First-principles data

With r2SCAN+rVV10//rev-vdW-DF2, we obtain for HCOOH* → HCO* + OH* on CH$_2$CHCH$_2$-precovered Mo(110) (2.7 CH$_2$CHCH$_2$/nm²) (cell cross-section 1.12 nm^2) (remark: the same calculation in rev-vdW-DF2 missed its lab check on clean surfaces' barriers; any barrier to entering the layer is left out) an E$_{TS}$ relative to the gas-phase reactant of -1.43 eV.
Calculations on the reaction Ru(CO)5* → Ru(CO)4* + CO* on Ru(0001) precovered with 7.5 NH per nm² (1.59 nm² cell) with r2SCAN+rVV10//rev-vdW-DF2 (remark: the same calculation in rev-vdW-DF2 missed its lab check on clean surfaces' barriers; the layer has a lower arrangement that the search missed; any barrier to entering the layer is left out) yield an E$_{TS}$ relative to the gas-phase reactant of -4.90 eV.
Calculations on the reaction Ir(C2H4)2(Cp)* → Ir(C2H4)2* + (Cp)* on Ir(211) precovered with 5.5 H per nm² (1.82 nm² cell) with optB88-vdW//rev-vdW-DF2 (remark: the same calculation in rev-vdW-DF2 missed its lab check on clean surfaces' barriers; the barrier may be far too high, as the path may not begin at the reactant's lowest pose) yield an E$_{TS}$ relative to the gas-phase reactant of -1.56 eV.
With r2SCAN+rVV10//rev-vdW-DF2, we obtain for NH$_3$* → NH$_2$* + H* on Rh(211) with 1.7 hfac ligands per nm² preadsorbed (1.78 nm² cell, hfac: hexafluoroacetylacetonate) (remark: the same calculation in rev-vdW-DF2 missed its lab check on clean surfaces' barriers; the layer has a lower arrangement that the search missed; the search may have missed a lower arrangement of the layer; any barrier to entering the layer is left out; the slab's lower magnetic state isn't used) an E$_{TS}$ relative to the gas-phase reactant of -0.57 eV.
Calculations on the reaction SiCl4* → SiCl3* + Cl* on Si-terminated NbSi2(10-12) precovered with 9.1 Cl per nm² (1.53 nm² cell) with optB88-vdW//rev-vdW-DF2 (remark: the same calculation in rev-vdW-DF2 missed its lab check on clean surfaces' barriers; the layer has a lower arrangement that the search missed; the barrier may be too high, as the path starts above the reactants' lowest state; the surface itself rearranges; counts from the reactant's rearranged layer; the top may be too high, as its layer is in a higher form than the reactant's; the search may have missed a lower arrangement of the layer; may include a further rebuilding of the surface; the barrier may be too low, as DFT didn't follow the whole path) yield an E$_{TS}$ relative to the gas-phase reactant of 1.63 eV.